Simulation summary

According to HSE12s, a sheet of ZrSnSe4 (space group P21/m) (2 layers) has an electron affinity (EA) of 5.17 eV.
At the PBEsol level, the (010) surface of MgZn3O4 (space group Cmcm) (7.8 Å film) shows an electron affinity (EA) of 4.45 eV.
At the rVV10 level, a 2D slab of ZrSn2PtSe8 (space group C2) (1L) shows an electron affinity (EA) of 5.30 eV.
At the EV93 level, the (101) surface plane of AuGaSe2 (space group P42/m) (slab thickness = 17.6 Å) shows an electron affinity (EA) of 3.36 eV.
At the HLE17 level, a 2D slab of InGaS3 (space group Cmc21) (2 monolayers) shows an electron affinity (EA) of 5.98 eV.
According to mBEEF, the (100) surface plane of SrTeF6 (space group C2/m) (slab thickness = 8.9 Å) has an electron affinity (EA) of 2.58 eV.
At the PBEsol level, a (110)-cut slab of lanthanum dititanate (roughly 12 angstroms thick, using the ordered phase's crystallographic axes, outermost oxygen atoms replaced by sulfur) shows an electron affinity (EA) of 3.38 eV.
At the HSE06 level, the (010) surface plane of Bi5Sb7 (space group Cm) (slab thickness = 13.2 Å) (remark: doubtful: the cells may differ in a second way, such as a distortion that only some of them made, so their differences needn't come from the stated change) shows an electron affinity (EA) of 4.26 eV.
According to HSE06, the (11-20) surface plane of Li4BaBi2 (space group R-3m) (slab thickness = 12.1 Å) has an electron affinity (EA) of 2.95 eV.
According to r2SCAN+D3(BJ), a 2D slab of ordered Sb2S0.5Te2.5 (space group Cm) (1L) (remark: doubtful) has an electron affinity (EA) of 4.12 eV.
According to r2SCAN, the (100) surface plane of NaLaTiO4 (space group P4/nmm) (slab thickness = 7.5 Å) has an electron affinity (EA) of 1.79 eV.
At the HISS level, the (11-20) surface plane of CsLaSTe (space group R3m) (slab thickness = 11.2 Å) shows an electron affinity (EA) of 1.96 eV.
At the r2SCAN level, a (100)-cut slab of ordered In0.5Ga0.5N (film thickness ca. 8 Å, Miller–Bravais indices {11-20} in the hexagonal parent, Sc substitution at the outermost In positions) shows an electron affinity (EA) of 2.99 eV.
According to PBEsol, the (100) surface plane of AlSiP3 (space group Pnma) (slab thickness = 11.7 Å) (remark: doubtful: the cells may differ in a second way, such as a distortion that only some of them made, so their differences needn't come from the stated change) has an electron affinity (EA) of 5.04 eV.
According to HSE06, the (010) surface plane of SbAlTe3 (space group P21/m) (slab thickness = 8.1 Å) has an electron affinity (EA) of 3.94 eV.
At the GAM level, a 2D slab of InSbSe (space group Pm) (4 monolayers) (remark: doubtful) shows an electron affinity (EA) of 3.59 eV.
At the BEEF-vdW level, the (001) surface plane of AgBS2 (space group C2/c) (slab thickness = 6.9 Å) shows an electron affinity (EA) of 4.11 eV.
According to r2SCAN+rVV10, the (101) surface of SrGaAlSe4 (space group P4/nbm) (4.8 Å film) has an electron affinity (EA) of 3.04 eV.
According to PBEsol, the (100) surface plane of MgCd2S3 (space group Cmc21) (slab thickness = 6.1 Å) has an electron affinity (EA) of 3.83 eV.
At the r2SCAN level, the (010) surface plane of Cu2CdGeSeTe3 (space group Cm) (slab thickness = 4.3 Å) shows an electron affinity (EA) of 4.21 eV.
At the r2SCAN+D3(BJ)-ATM+SOC level, a 2D slab of SnZnS2 (space group Cm) (3 monolayers) (remark: doubtful) shows an electron affinity (EA) of 4.16 eV.
According to PBEsol, the (10-11) surface of hexagonal La2O3 (space group P-3m1) (5.9 Å film) has an electron affinity (EA) of 1.16 eV. When La2O3 (P-3m1) is measured, the electron affinity is 1.9 eV.
At the HSE06 level, the (010) surface plane of Cd2ZnS2Te (space group Imm2) (slab thickness = 6.3 Å) shows an electron affinity (EA) of 3.74 eV.
According to HSE12s, the (010) surface plane of zinc selenide (space group Pmmn) (slab thickness = 12.3 Å) has an electron affinity (EA) of 3.49 eV. Measurements on ZnSe (F-43m) find an electron affinity of 4.09 eV (approximate value).